Calculated properties

## YO (space group R-3m)
OFR2 results
remark: doubtful: it includes the strain energy of another functional's geometry
formation enthalpy: -3.02 eV atom⁻¹

## TaW$_2$Mo (110) (space group Fm$\bar{3}$m), 9.0 Å film
DFT-PBEsol results
surface energy γ: 3.30 J/m2

## InAl$_2$BP$_4$ (space group R3m), neutral B vacancy, 32-atom cell
mTASK results
M$_{tot}$ per cell: 1.083 μB
highest spin moment of any atom: 0.226 μB

## CsRbLiSb (space group P2$_1$/m)
DFT (r2SCAN) results
remark: doubtful: two programs disagree under PBEsol
reciprocal of the direction-averaged inverse hole effective mass: 2.231 m_0

## NiAlPb (space group F$\bar{4}$3m)
vdW-DF3-opt2 results
computed VBM–CBM gap: 0.00 eV

## RuOsTe$_4$ (space group P2/m), neutral Te-on-Os antisite defect, 24-atom cell, from the pure elements
DFT-PBEsol results
formation energy: 3.81 eV

## CaAuBi2 (space group I4/mmm), (100) surface, 7.0 Å film
hybrid DFT (HSE06) results
WF: 3.85 eV

## CaAuMgZnGa (space group C2)
DFT-PBEsol results
N(E) within ~0.4 eV of E$_F$: 0.456 states/eV per atom
mixing energy relative to CaAuZn$_2$Ga and CaAuMg$_2$Ga in the I4mm structure: -13.58 meV/atom

## Fe$_2$Co$_3$Pt$_4$ (001) (space group C2/m), 7.5 Å film
CHGNet 0.3.0 (machine-learned potential) results
surface energy γ: 1.29 J/m2

## ordered RbCl$_{0.75}$Br$_{0.25}$ (space group I4/mmm), Ba-for-Rb substitution (next to 2 Br and 4 Cl), 1 in 16
MACE-MPA-0 (machine-learned potential) results
substitution energy E$_{sub}$: -0.34 eV

## ScAuOSe (space group P2$_1$), neutral Se-on-Au antisite defect (2-fold site), 32-atom cell
MS-B86bl results
remark: doubtful
M$_{tot}$ per cell: 0.331 μB
highest spin moment of any atom: 0.065 μB

## CuIn$_2$S$_2$Se$_2$ (space group C2), As-for-Se substitution, 1 in 10
r2SCAN+D3(BJ)-ATM results
N(E) within ~0.4 eV of E$_F$: 0.521 states/eV per atom

## Ti$_2$FeCoSb$_2$ (110) (space group I$\bar{4}$2d), 8.3 Å film
DFT (r2SCAN) results
remark: doubtful
highest spin moment of any atom: 2.366 μB

## InGa3P2As2 (space group Cm), (010) surface, 4.0 Å film
DFT-PBEsol results
ionization potential: 5.35 eV

## Li$_2$O (space group Fm$\bar{3}$m)
evGW0@r2SCAN results
computed E$_g$ (direct): 8.441 eV

## Hf2NbMn3 (space group P4/mmm)
PET-OMat-S (machine-learned potential) results
V/N: 15.3 Å^3/atom